Calculated properties

Crystal & Symmetry & System & Method & Remark & Result \\
\hline
gas-phase dissociative electron attachment e⁻ + IrMeF → IrF⁻ + CH3 & - & - & PBE0-D3(BJ)//ωB97X-D3(BJ) & not checked against measurements; a ground state's spin is unsure & 0 K thermochemical threshold energy 1.13 eV \\
reaction Pt(CH3)2(cod)(g) + SiCl4(g) → PtSi(s) + 2 CH2CHCCH(g) + 2 CH3(g) + 4 HCl(g) & - & cod: 1,5-cyclooctadiene & CCSD(T) with measured sublimation enthalpies and rev-vdW-DF2's formation energy of the solid & - & enthalpy of reaction at 298 K 9.24 eV \\
Br_Se defect in a free-standing GaSe monolayer & - & - & r²SCAN+rVV10 & not checked against measurements & charge-neutral formation energy, solid Br and solid Se references 1.45 eV \\
TiN(111), with a full layer of NH in the places of the next N versus amorphous HfO2 with 6.7 OH per nm² & - & initial uptake of MoO2Cl2 after the inhibitor (dimethylamino)trimethylsilane (100 Pa; a full layer wherever it stays), precursor pressure of 10 Pa & transition-state theory on r²SCAN+rVV10 (no better than guessing on published processes) & this method missed its lab check on sticking probabilities; first steps on ideal surfaces, not a film's selectivity; one patch of a glass that a learned potential made; the limits are for a further step that takes 1 s or no time; this approach missed its lab check on selectivity & lower limit of log10 of the uptake rate on NH-covered TiN over that on HfO2 (250 °C) -2.4; upper limit of log10 of the uptake rate on NH-covered TiN over that on HfO2 (250 °C) 1.6 \\
the aqueous cleavage of the Si-O bond of Si(OSiH3)2(CH3)-OSiH3 (a cluster model of a low-k organosilicate) by water (helped by HF) & - & 3 further explicit waters, etchant at 1 mol/L, an alternative to the lowest path found, associative path & ωB97M-V/C-PCM//B3LYP-D4 & this method missed its lab check & maximum Gibbs energy rise from the reactants or any minimum to a later transition state at 25 °C 112.7 kJ mol⁻¹ \\
gaseous Ta(OMe)⁻ & - & quartet, anion of: methoxotantalum & ωB97M-V//ωB97X-D3(BJ) & the doublet is spin-contaminated, so the true gap may differ much & electronic energy difference E(doublet) − E(quartet) 0.44 eV \\
bare TiN(100) slab & - & reaction Ru(chd)(CO)3 → Ru(chd)(CO)2* + CO* (Ru(chd)(CO)3 = tricarbonyl(1,3-cyclohexadiene)ruthenium) at a full inhibitor layer of butanal (bound by butanal → C4H7O* + ½ H2; 5.6 per nm²), less one molecule per cell,, in-plane cell area 1.78 nm², pressure of the gas 10 Pa & transition-state theory on rev-vdW-DF2//r²SCAN+rVV10 & not checked against measurements; its electronic state is in doubt; the product can fall back, so it assumes a further step that takes 1 s; with estimated vibrations & lg(r$_{net}$ / s⁻¹) per site, competing pathways excluded, T = 150 °C -28.9; lg(r$_{net}$ / s⁻¹) per site, competing pathways excluded, T = 250 °C -26.3; lg(r$_{net}$ / s⁻¹) per site, competing pathways excluded, T = 350 °C -24.5 \\
loss of one Cl atom from adsorbed SiH$_{3}$Cl to the Cu(111) surface, leaving SiH$_{3}$* and Cl* & - & - & RPBE//rev-vdW-DF2 & - & apparent activation barrier, referenced to the gas-phase reactant 0.89 eV \\
the gas-phase reaction Ti(MeCp)Me3 → Ti(MeCp)Me2 + Me & - & - & CCSD(T)//PBE0-D3(BJ) & - & bond dissociation enthalpy (BDE) at 298 K 243.8 kJ mol⁻¹ \\
amorphous Si$_{3}$N$_{4}$ with 4.3 × 10¹⁴ F/cm² and 4.3 × 10¹⁴ NH/cm² & - & reaction RuO4 → RuO4* (with its Ru=O added across a bond of the surface's Si, which opens), A = 1.16 nm² per cell & r²SCAN+rVV10 & not checked against measurements; its edge-sharing tetrahedra may be unusually reactive; one patch of a glass that a learned potential made; the slab has a lower form & ΔE$_{rxn}$ (separated reactants → adsorbed products, surface annealed) -0.26 eV \\
amorphous SiO$_{2}$ with 4.1 OH/nm² & - & band of the antisymmetric Si-O stretch of O bonded to two Si (one mode per cell) at the reacting site after the step O-H* + SiCl4 → O-SiCl3* + HCl, in-plane cell area of 1.5 nm² & rev-vdW-DF2 & not checked against measurements; one small patch, and a learned potential made the glass; the product may have lower forms & infrared band strength per cell for out-of-plane polarisation 210 km/mol \\
O dangling bond (backed by one Hf) with F in place of the O near the interface of amorphous HfO2 on monolayer WS2 & - & 2.0 Å into the a-HfO$_{2}$ from interface 1 & r²SCAN+rVV10 & one site in one model; not checked against measurements & passivation reaction energy (negative if exothermic) exchanging atoms with F2 molecules and O2 molecules (Fermi level at mid-gap of monolayer WS2) -2.87 eV \\
gaseous La(Me-amd)3 & - & Me-amd: N,N'-dimethylacetamidinato & PBE0-D3(BJ) & - & distance from the central La to the ligand N atom 2.507 Å; central La atomic charge from intrinsic atomic orbitals 1.27 e; net atomic charge of the central lanthanum atom by Bader partitioning 2.20 e \\
the gas-phase dissociation Ni(CO)3⁺ → Ni(CO)2⁺ + CO & - & - & ωB97M-V//ωB97X-D3(BJ) & not checked against measurements; unsure, as CCSD(T) disagrees; the double hybrid and the other functionals disagree & dissociation energy at 0 K 0.93 eV \\
Hf$_{0.5}$Zr$_{0.5}$O$_{2}$ with the monoclinic P21/c structure, Sr acceptors on 3.12% of the cation sublattice, O-site vacancies (1.56%) providing charge compensation & - & 0% biaxial strain relative to the polar phase's (001) plane, lowest-energy orientation for this phase, one Zr$_{16}$Hf$_{15}$SrO$_{63}$ SQS cell & r²SCAN+rVV10 & - & mean Born dynamical charge of Sr 2.67 e; mean Born dynamical charge of Hf 5.16 e; mean Born dynamical charge of Zr 5.23 e; mean Born dynamical charge of O -2.60 e \\
an O vacancy in amorphous In-Ga-Zn oxide (In:Ga:Zn = 2:1:1) & - & 171-atom sample no. 7 & HSE06 + transition-state theory with r²SCAN prefactors & a learned potential made the glass; not checked against measurements; corrected for the glass's own relaxation & activation energy for defect diffusion (charge +2, 100–400 °C) 1.26 eV; log10 of the frequency factor D$_{0}$ for diffusion in cm²/s, charge +2, 100–400 °C -1.4 \\
gaseous Zr(NMe2) & - & name: (dimethylamido)zirconium & ωB97M-V//ωB97X-D3(BJ) & a ground state's spin is unsure & spin multiplicity of the ground state 2 \\
amorphous Al$_{2}$O$_{3}$ with 7.2 OH/nm² & - & full inhibitor layer of tris(dimethylamino)(methyl)silane (bound by SiMe(NMe2)3 + H* → SiC5H15N2* + C2H7N), A = 1.11 nm², θ = 1.8 molecules nm⁻² & HSE06-D3(BJ)//r²SCAN+rVV10 & r2SCAN+rVV10 missed its lab check on layers' densities and losses; one patch of a glass that a learned potential made; the full layer is bonded otherwise than a lone molecule; the slab has a lower form & average energy change of the reaction per molecule -1.54 eV; ΔE for re-adding the most weakly bound molecule to the layer -1.48 eV \\
gas-phase reaction NH3 + cyclo[OSiH2OSiH2OSiH2OSiH2] → NH2SiH2OSiH2OSiH2OSiH2OH & - & second reactant: a molecular model of a siloxane ring of four Si; surface modeled: silica & transition-state theory with Eckart tunneling on PW6B95-D3(BJ)//ωB97X-D3(BJ) & not checked against measurements & log10 of the high-pressure-limit rate constant (cm³ molecule⁻¹ s⁻¹) at 100 °C -31.0; log10 of the high-pressure-limit rate constant (cm³ molecule⁻¹ s⁻¹) at 200 °C -27.3; log10 of the high-pressure-limit rate constant (cm³ molecule⁻¹ s⁻¹) at 300 °C -24.9; log10 of the high-pressure-limit rate constant (cm³ molecule⁻¹ s⁻¹) at 400 °C -23.1 \\
wurtzite aluminium nitride & P6$_{3}$mc & O-vacancy pair (ON–VN), most stable geometry for each charge state & HSE06 & its two charges lie on unlike sites or axes; not checked against measurements & (0/1−) defect level above the top of the valence band 4.73 eV; pressure coefficient of the (0/-1) transition level relative to the valence band maximum 13 meV/GPa; pressure coefficient of E$_{C}$ − ε(0/-1) 30 meV/GPa \\
amorphous Ta2O5 with 4.7 OH per nm² & - & reaction O-H* + TaCl5 → O-TaCl4* + HCl (first ligand exchange), 1.27 nm² cell & transition-state theory on rev-vdW-DF2//r²SCAN+rVV10 & r2SCAN+rVV10 missed its lab check on barriers; one patch of a glass that a learned potential made; other bonds change too; the products lie above the transition state & common logarithm of the rate constant in s⁻¹ for the adsorbed reactant to cross the barrier at 100 °C 8.7; common logarithm of the rate constant in s⁻¹ for the adsorbed reactant to cross the barrier at 200 °C 9.8; common logarithm of the rate constant in s⁻¹ for the adsorbed reactant to cross the barrier at 300 °C 10.4; common logarithm of the rate constant in s⁻¹ for the adsorbed reactant to cross the barrier at 400 °C 10.9 \\
gaseous S2Cl2⁻ & - & doublet, anion of: disulfur dichloride & ωB97X-D3(BJ) & - & mode 1 harmonic frequency (6 modes sorted low to high) 32 cm^-1; mode 2 harmonic frequency (6 modes sorted low to high) 74 cm^-1; mode 3 harmonic frequency (6 modes sorted low to high) 176 cm^-1; mode 4 harmonic frequency (6 modes sorted low to high) 214 cm^-1; mode 5 harmonic frequency (6 modes sorted low to high) 403 cm^-1; mode 6 harmonic frequency (6 modes sorted low to high) 596 cm^-1 \\
loss of one H atom from adsorbed BHF to the Pt(111) surface, leaving BF* and H* & - & - & r²SCAN+rVV10//rev-vdW-DF2 & not checked against measurements & energy change of the surface reaction, each species adsorbed on its own -1.62 eV \\
zinc-blende GaP & F-43m & vacancy of Ga next to a vacancy of P, charge -3, spin 1/2, about Cs symmetry, nucleus: Ga with 4 P at 2.35 to 2.37 Å, 3.95 Å from the atom with the most spin, mean of 2 alike & DD-PBE0 on HSE06 geometries & - & spin density integrated over the atom's Voronoi cell 0.025 electrons \\